| Compound | Symmetry | System | Functional | Remark | Result |
|---|---|---|---|---|---|
| alpha-quartz O2Si | P3221 | point defect N_i, total magnetic moment 0 μB for q = -1 and 1 μB for q = -2, metastable configuration at q = -1 | HSE06 | a lower electronic state was found; one charge is never the lowest (negative U); one vibration describes it poorly; such values missed their lab check | SHR in charge state -1, from the geometry of charge state -2 110; 1D effective phonon energy ħΩ, charge -1, -1/-2 CCD 26 meV; 1D effective phonon energy ħΩ, charge -2, -1/-2 CCD 39 meV; 0 K emission peak width (FWHM) for capture of a VBM hole by the -2 charge state 0.70 eV |
| monoclinic HfO2 | P21/c | vacancy of Hf, net spin 1 μB at charge -1 and 0 μB at charge -2, in a metastable form at charge -2 | HSE06 | one charge is never the lowest (negative U); one vibration describes it poorly; such values missed their lab check | SHR in charge state -1, from the geometry of charge state -2 78; 1D effective phonon energy ħΩ, charge -1, -1/-2 CCD 19 meV; SHR in charge state -2, from the geometry of charge state -1 60; 1D effective phonon energy ħΩ, charge -2, -1/-2 CCD 29 meV; PL FWHM (0 K, electron capture, initial charge -1) 0.49 eV |